Calculated properties

Within r²SCAN + spin-orbit coupling, potassium dithionate (space group P321) is found to have a spin splitting of the valence band of 0.00 meV and a conduction band spin-splitting energy of 0.00 meV.
Within r²SCAN+rVV10, As$_2$Se$_2$S (space group R$\bar{3}$m) is found to have a shear modulus of elasticity of 26.9 GPa, a tensile modulus of 66.3 GPa, a Poisson's ratio ν of 0.23, a crystal density of 5.10 g cm⁻³, an incompressibility K of 34.7 GPa and a universal anisotropy of 2.7.